Computed values

Al2SnSiSe6 (space group P1)
functional: HSE06
calculated band gap: 2.95 eV

rhombohedral Zr$_2$Ir$_3$Si (space group R$\bar{3}$m)
functional: r²SCAN
calculated band gap: 0.00 eV